Calculated properties

Calculations on As3Cd2CsMg2 (space group P4mm) with HSE06 yield a density of 4.731 g/cm³, an average distance from each atom to its closest neighbor of 2.832 Å, a unit cell dimension a of 4.513 Å, a c lattice constant of 10.88 Å and a shortest Cd nearest-neighbor distance of 2.698 Å.
Calculations on Ba2Cd2Cu2Te5 (space group P1) (P1 ordering, 59% unlike pairs) with HSE06 yield a computed E_gap of 1.5 eV.
Calculations on CMo2P2Sr2 (space group C2/m) with MACE-MPA-0 (machine-learned potential) yield a formation enthalpy of -0.6 eV atom⁻¹.
Calculations on Hf2Cr2AlC3 (space group P63/mmc) with PBEsol yield an average volume per atom of 12 Å³/atom.
Calculations on Nb16TiV (space group C2/m) with PBEsol yield a mean density of states in a window of roughly ±0.4 eV centred on EF of 1.444 states/eV per atom.
Calculations on GaPd8Ru2 (space group C2/m) with PET-OMat-S (machine-learned potential) yield a formation enthalpy of -0.1 eV atom⁻¹.
With PBEsol, we obtain for Co2AgCu3 (space group P4/mmm) (remark: without LO-TO splitting) an ω_max(Γ) of 269 cm-1.
Calculations on Nb2NiS4Se2 (space group C2/m) (+2.4% shear deformation between [001] and [010]) with rVV10 yield a mean density of states in a window of roughly ±0.2 eV centred on EF of 0.201 states/eV per atom, an E_strain of 0.700 meV per atom and a shear stress of 0.457 GPa.
With PBEsol, we obtain for CaMn2Sb2 (space group P-3m1) (remark: not the ground state) a magnetic moment of 1.2 μB per atom.
Calculations on MnSb2Ti (space group P-3m1) with HSE06 yield a magnetic moment of 1.2 μB per atom.
With PBEsol, we obtain for Co4Sn (space group R-3m) an average volume per atom of 13 Å³/atom.
With r2SCAN, we obtain for FeGa5Ta (space group P4/mmm) ((001) biaxial strain, ε = -1.5%) (remark: doubtful: the k-mesh, or the interpolation on it, may be too coarse) a mean density of states in a window of roughly ±0.2 eV centred on EF of 0.422 states/eV per atom.
With HSE06, we obtain for Ni7Ta (space group P-6m2) (remark: doubtful: a missing or small moment may come from starting with too little spin, or none) a single-crystal elastic constant C44 of 66.11 GPa.
With r2SCAN, we obtain for Ag3Al2Sr (space group P6/mmm) a unit cell dimension a of 5.792 Å, a c lattice constant of 4.266 Å, a density of 6.233 g/cm³ and an average distance from each atom to its closest neighbor of 2.816 Å.
With r2SCAN, we obtain for Pb2CuO2ClBr (space group I4mm) a density of 7.658 g/cm³, an average distance from each atom to its closest neighbor of 2.466 Å, a unit cell dimension a of 3.985 Å, a c lattice constant of 17.08 Å and a ⟨dNN⟩ (Pb site, 4-fold coordination) of 2.631 Å.
With HSE06+D3(BJ), we obtain for C12H8N2Te4 (space group P-1) an average volume per atom of 12 Å³/atom.